Simulation summary

Calculations on aqueous [SiO(C7H4O3)(OH)2]²⁻ (tetrahedral, singlet, ligand bound by 1 phenolic O; ligand, in any protonation state: salicylate) with B3LYP-D4/C-PCM with no outer waters yield a largest harmonic wavenumber of 3821 cm-1.
Calculations on aqueous [MoO(C2H6O7P2)(OH)(H2O)2] (distorted octahedral, doublet, ligand bound by 2 phosphoryl O, protonated at alcohol O and phosphoryl O ×2; ligand, in any protonation state: 1-hydroxyethane-1,1-diphosphonate) with B3LYP-D4/C-PCM with no outer waters yield a largest harmonic wavenumber of 3772 cm-1.
Calculations on [GeF(OH)2]- (solvent: water) (trigonal-pyramidal shape, multiplicity 1) with B3LYP-D4/C-PCM with no outer waters yield a largest harmonic wavenumber of 3795 cm-1.
Calculations on aqueous [Hf(H3SiO4)(OH)2(H2O)3]⁺ (distorted octahedral, singlet, ligand bound by 1 O, protonated at O ×3; ligand, in any protonation state: silicate) with B3LYP-D4/C-PCM with no outer waters yield a largest harmonic wavenumber of 3851 cm-1.